Calculated properties

Compound	Space group	System	Functional	Remark	Shortest Ir-Ir distance (among the unstrained crystal's neighbours, at the highest stress) [Å]	Longest Ir-Ir distance (among the unstrained crystal's neighbours, at the highest stress) [Å]
Ir	Fm-3m	in shear on (111) along [11-2], other stresses relaxed	r²SCAN	past the first instability in r2SCAN	2.68	2.95